First-principles data

At the DFT-LDA level, Y6C3Se2S in C2/m (+1% biaxial strain in the (001) plane) shows a DOS within ~0.4 eV of EF of 0.147 states/eV per atom.
At the DFT (PBEsol) level, AgFeSb in P4/nmm shows a stiffness matrix element C13 of 65.66 GPa, a stiffness matrix element C33 of 176.1 GPa, a stiffness matrix element C44 of 15.83 GPa, a maximum local spin moment of 2.426 μB, a Poisson's ratio (Hill) of 0.369 and a longitudinal sound velocity vl (polycrystalline) of 3.927 km/s.
According to GW (G0W0 from PBEsol), Br4InK3 in I4/mmm (biaxially strained by +3.6% in the (001) plane, cell otherwise fixed) has a computed VBM–CBM gap of 4.16 eV.
According to DFT (r2SCAN), GaMg in R-3m has a DOS within ~0.2 eV of EF of 0.339 states/eV per atom, a Fermi velocity averaged over the Fermi surface of 12.06 10⁵ m/s, a Drude plasma energy ħω_p averaged over directions of 8.996 eV, a bare in-plane plasma frequency ωp,ab of 9.617 eV, a bare c-axis plasma frequency ωp,c of 7.603 eV and a product of resistivity and electron mean free path, averaged over directions of 8.185 10⁻¹⁶ Ω m².
At the rVV10 level, SbScSnTe4 in R3m ([0001] axis strained by +2%, remaining dimensions unchanged) (remark: without LO-TO splitting) shows an ω_max(Γ) of 211 cm^-1.
At the MS0 level, At3CsRb2 in P-3m1 shows an orientationally averaged effective hole mass (harmonic average) of 1.122 m₀.
According to B3LYP, wurtzite MgTe has a computed VBM–CBM gap of 3.75 eV. Experimentally, MgTe (P63mc) has a band gap of 3.49 eV (β, wurtzite, direct).
At the hybrid DFT (HSE06) level, KBrF6 in R-3m shows a lattice parameter a of 7.690 Å, a cell parameter along the c axis of 7.497 Å, a mass density of 3.022 g/cm³ and a mean nearest-neighbour (NN) spacing of 1.998 Å.
According to TPSS, Nb2TaTi in F-43m has a DOS within ~0.2 eV of EF of 1.777 states/eV per atom and a Fermi velocity averaged over the Fermi surface of 4.088 10⁵ m/s.
According to hybrid DFT (HSE06), GaNi2 in I4/mcm (at p = 8 GPa) has a lowest zone-centre optic mode frequency (negative when imaginary) of -30.79 cm^-1.
According to DFT-LDA, CsLiSe in P4/nmm (remark: without LO-TO splitting) has an ω_max(Γ) of 372 cm^-1.
At the DFT (PBEsol) level, AuCsRbSb in P21/m (remark: doubtful) shows an average high-frequency dielectric constant of 7.501 and a mean long-wavelength refractive index of 2.739.
According to PET-OMat-S (machine-learned potential), AlMgPb2Y in P3m1 has a lowest zone-centre optic mode frequency (negative when imaginary) of 53.98 cm^-1.
According to DFT-LDA, FInO3Se in P21/m has a formation energy per atom of -1.52 eV/atom.
At the DD-RSH-CAM level, S6TiZr in Pm (+3.6% shear, axes [010] and [001]) shows a computed VBM–CBM gap of 1.64 eV.
According to hybrid DFT (HSE06), YPd2Cd in P63/mmc (at 9 GPa) has a volume of 18.7 Å³/atom.
According to DFT (PBEsol), CaInCrF6 in P312 (on the lattice of CaInVF6) has a mean nearest-neighbour (NN) spacing of 2.049 Å and a mean Cr-site bond distance (CN = 6) of 1.919 Å.
According to DFT-LDA, FeB-type HfSi (remark: doubtful: it includes the strain energy of another functional's geometry) has a relative total energy (Cmcm phase taken as zero) of -1.22 meV per atom.
According to DFT (PBEsol), CsAgCaH4 in I4mm has an orientationally averaged effective hole mass (harmonic average) of 0.750 m₀.
At the DFT (PBEsol) level, CrTa5 in P4/mmm shows a DOS within ~0.2 eV of EF of 1.214 states/eV per atom.
According to DD-r2SCANH, Ca4Po3Te in Pm-3m (+2.4% (001) biaxial strain) has a computed VBM–CBM gap of 2.72 eV.
At the PBEsol+D3(BJ) level, cubic AsB shows a computed VBM–CBM gap of 1.17 eV. In experiments on it, the band gap is 1.81 eV (cubic).
At the DFT (PBEsol) level, LaLuO3 in Pmn21 shows an orientationally averaged effective hole mass (harmonic average) of 3.260 m₀, a modulus of rigidity (Hill average) of 46.14 GPa, a Young's modulus (Voigt–Reuss–Hill average) of 124.3 GPa, a highest Gamma-point phonon wavenumber of the calculated cell of 586.4 cm^-1, an alloy formation enthalpy from the Pnma parent compounds La2O3 and Lu2O3 of 56.22 meV per atom and a Poisson's ratio (Hill) of 0.347.
At the DFT (PBEsol) level, BaSSe3Sr5Te2 in Cm (ε_[100] = -1.6%, uniaxial) shows a volume of 31.8 Å³/atom.